DFT results

We ran r2SCAN+rVV10 on Ag2CdGeTeSe3 (space group Cm) and found that its ρ is 5.83 g/cm^3, its signed distance to the hull of all other phases (positive above) is 37 meV/atom and its energy of cohesion is 3.07 eV atom⁻¹. We ran r2SCAN+rVV10 on the (11-1) surface of Pt5B2 (space group C2/c) and found that its E_surf is 1.95 J/m².